Simulation summary

Within r²SCAN, CuHPO4 in R-3 is found to have a CBM effective mass of 13.00 m_0.